First-principles data

Task: estimate the r2SCAN+rVV10 result for bcc molybdenum.
Answer: N(E) within ~0.2 eV of E_F 0.566 states/eV per atom and ⟨v_F⟩ 8.364 10⁵ m/s

Task: estimate the GGA-PBEsol result for intermetallic Fe2CoNi (space group P2/m).
Answer: N(E) within ~0.2 eV of E_F 0.986 states/eV per atom, ⟨v_F⟩ 2.659 10⁵ m/s, near-E_F spin polarization -61.66 % and largest atomic spin magnetic moment 2.523 μ_B

Task: estimate the LDA result for intermetallic TaCuAl2 (space group I4/mmm).
Answer: N(E) within ~0.2 eV of E_F 1.155 states/eV per atom and ⟨v_F⟩ 2.673 10⁵ m/s

Q: What does r²SCAN give for titanium molybdenum silicide (TiMo2Si6) (space group C222)?
A: The N(E) within ~0.2 eV of E_F is 0.352 states/eV per atom.

Q: What does r²SCAN give for yttrium nickelate (space group R-3c)?
A: The N(E) within ~0.2 eV of E_F is 0.360 states/eV per atom.

Task: estimate the GGA-PBEsol result for calcium selenide (CaSe3) (space group Pmm2) (remark: doubtful).
Answer: N(E) within ~0.2 eV of E_F 0.169 states/eV per atom

Q: What does GGA-PBE give for indium gallium nitride (InGaN2) (space group P4/mmm) (under 10 GPa pressure) (remark: doubtful)?
A: The N(E) within ~0.2 eV of E_F is 0.080 states/eV per atom.

In experiments on FePd (CuAuI type, P4/mmm), the ordered moment is 2.85 μB (for Fe).
Q: What does GGA-PBE give for iron palladium (space group Pm-3m) (remark: not the ground state)?
A: The N(E) within ~0.2 eV of E_F is 1.382 states/eV per atom, the ⟨v_F⟩ is 2.914 10⁵ m/s, the near-E_F spin polarization is -82.97 % and the largest atomic spin magnetic moment is 2.997 μ_B.

Q: What does GGA-PBE give for AlCNi3 (space group Pm-3m) (on the lattice of MgCNi3)?
A: The N(E) within ~0.2 eV of E_F is 0.449 states/eV per atom, the VRH shear modulus G is 65.28 GPa, the Young's modulus (Voigt–Reuss–Hill average) is 173.7 GPa, the elastic tensor component C11 is 314.3 GPa, the elastic tensor component C12 is 98.71 GPa and the elastic tensor component C44 is 46.09 GPa.

Q: What does PBE+SOC give for lanthanum copper silicide (LaCu2Si2) (space group I4/mmm)?
A: The N(E) within ~0.2 eV of E_F is 0.278 states/eV per atom.

Task: estimate the GGA-PBE result for PbTaO3Se (space group Amm2).
Answer: N(E) within ~0.2 eV of E_F 0.513 states/eV per atom

Task: estimate the SCAN result for tetragonal cesium superoxide ((001) in-plane biaxial strain of +1%).
Answer: N(E) within ~0.2 eV of E_F 2.303 states/eV per atom, ⟨v_F⟩ 0.926 10⁵ m/s, ΔE vs. the undeformed cell 0.519 meV/atom and average in-plane stress (tensile positive) 0.597 GPa